First-principles data

Lu₂Zn₆Th₂O₆S₇ (#115)
functional: r²SCAN
net magnetization: 0.0 μB/atom

SrNi₇Al₈ (#166)
functional: r²SCAN
net magnetization: 0.0 μB/atom

Pr₅Th₃N₈ (#166)
functional: r²SCAN
remark: 4f moments left out
net magnetization: 0.0 μB/atom

Pt₈Cu₇In₃ (#65)
functional: vdW-DF-cx
net magnetization: 0.0 μB/atom

Mo₃Al₂C (#213)
functional: r²SCAN
net magnetization: 0.0 μB/atom

Ti₄PbC₃ (#194)
functional: r²SCAN
net magnetization: 0.0 μB/atom

Mg₄Ti₇O₁₃(BO₃) (#1)
functional: r2SCAN+U
remark: the magnetic order is undecided
net magnetization: 0.1 μB/atom

NiAlSi (#156)
functional: r²SCAN
net magnetization: 0.0 μB/atom